Calculated properties

Calculations on V<sub>2</sub>AuC (No. 166) with mBEEF yield a density of states within about 0.2 eV of the Fermi energy of 0.630 states/eV per atom and an average Fermi velocity of 3.348 10⁵ m/s.

Calculations on omega-phase Ti (+1.2% uniaxial strain along [1-100]) with AM05 (remark: doubtful: the average over energy may be far from the value at the Fermi level itself, and can even change the other way) yield a density of states within about 0.2 eV of the Fermi energy of 1.007 states/eV per atom.

With revTPSS, we obtain for HfPtPdZn (No. 119) a density of states within about 0.2 eV of the Fermi energy of 0.335 states/eV per atom and an average Fermi velocity of 2.683 10⁵ m/s.

With DFT (PBEsol), we obtain for WVTiC3 (P-6) a density of states within about 0.2 eV of the Fermi energy of 1.030 states/eV per atom, a spin polarisation near the Fermi level of -0.66 %, a Hill shear modulus of 132.3 GPa, an aggregate Young's modulus Y (VRH) of 345.4 GPa, an elastic stiffness c11 of 460.1 GPa and an elastic stiffness c12 of 196.6 GPa.

Calculations on 2H-VS<sub>2</sub> with DFT-LDA yield a density of states within about 0.2 eV of the Fermi energy of 0.968 states/eV per atom, a largest local spin magnetic moment μ<sub>spin</sub> of 0.000 μ_B and a spin polarisation near the Fermi level of -10.55 %.

With MS2, we obtain for ZrTiPd (I4mm) a density of states within about 0.2 eV of the Fermi energy of 0.841 states/eV per atom and an average Fermi velocity of 3.186 10⁵ m/s.

Calculations on Sc<sub>2</sub>Zr<sub>2</sub>Au (No. 139) with DFT (r2SCAN) yield a density of states within about 0.2 eV of the Fermi energy of 1.190 states/eV per atom, a direction-averaged ω<sub>p</sub> of 3.763 eV, an ab-plane unscreened plasma frequency of 3.941 eV, an intraband plasma frequency ω<sub>p</sub> (E ∥ c) of 3.380 eV, a direction-averaged ρλ of 11.22 10⁻¹⁶ Ω m² and a ρλ figure of merit for basal-plane transport of 10.89 10⁻¹⁶ Ω m².

With DFT (PBEsol), we obtain for NbMnRuIr (No. 216) (+1% biaxial strain in the (111) plane) a density of states within about 0.2 eV of the Fermi energy of 0.389 states/eV per atom, an average Fermi velocity of 4.109 10⁵ m/s, a spin polarisation near the Fermi level of 29.08 %, a largest local spin magnetic moment μ<sub>spin</sub> of 3.709 μ_B, a strain energy of 4.097 meV/atom and a ⟨σ<sub>∥</sub>⟩ (tension positive) of 4.455 GPa.